Simulation summary

NiCo2S4 (Fd-3m), neutral Ni vacancy, 28-atom cell, from the pure elements | r²SCAN-L (remark: doubtful: it includes the strain energy of another functional's geometry) | E_form: 1.58 eV
SrSbAsO6 (P312) | HSE | a: 5.076 angstrom | c-axis length: 5.427 angstrom
TiRu3Al2 (Cmmm) | GGA-PBEsol | lowest optical phonon frequency at Γ (imaginary shown as negative): 134.2 cm⁻¹
Ga3NPAs(010) slab (Imm2), slab thickness = 7.4 Å | HSE | conduction band minimum below the vacuum level: 4.26 eV
TaNb7N12 (Pm) | r²SCAN | enthalpy of formation: -1.14 eV atom⁻¹
LaZnGa3 (P2_1/m) | PET-OMat-S (machine-learned potential) | lowest optical phonon frequency at Γ (imaginary shown as negative): 50.45 cm⁻¹
GdCr2Si2 (I4/mmm), (100) surface, 5.7 Å film | r²SCAN (remark: doubtful) | surface energy σ: 1.79 J/m²
L21 TaCo2Al, Ta-site Sb, 1 of 8 replaced | GGA-PBEsol | substitutional energy: 1.46 eV
Mg4LaZn (Pmma), neutral Mg on the Zn site, 24-atom supercell, referenced to the pure elements | OFR2 (remark: doubtful: it includes the strain energy of another functional's geometry) | E_form: 0.72 eV
La3AuS6(110) slab (P-1), slab thickness = 14.2 Å | EV93 (remark: doubtful: the cells may differ in a second way, such as a distortion that only some of them made, so their differences needn't come from the stated change) | valence band maximum below the vacuum level: 5.22 eV
Zr4CrZn3 (P4/mmm) | MACE-MPA-0 (machine-learned potential) | lowest optical phonon frequency at Γ (imaginary shown as negative): 55.21 cm⁻¹
As2SSe2 (R-3m), neutral As on the S site, 35-atom simulation cell | r²SCAN+D3(BJ) | computed electronic gap between occupied and empty levels: 0.000 eV
AuCu5Zn2 (Pbam) | GGA-PBEsol | density of electronic states g(E) within roughly 0.4 eV on either side of the Fermi level: 0.291 states/eV per atom
Sr2As (I4/mmm) | GGA-PBEsol | enthalpy of formation: -0.89 eV atom⁻¹
CaPdIn (P31m), Pd-site Au (next to 3 Ca and 6 In), 1 of 9 replaced | DFT-LDA (remark: doubtful: it includes the strain energy of another functional's geometry) | substitutional energy: 0.23 eV
TaMoCuAl8 (Cm), neutral Al vacancy defect (next to 8 Al, 2 Mo and 2 Ta), 33-atom supercell, referenced to the pure elements | SG4 (remark: doubtful: it includes the strain energy of another functional's geometry) | E_form: 2.11 eV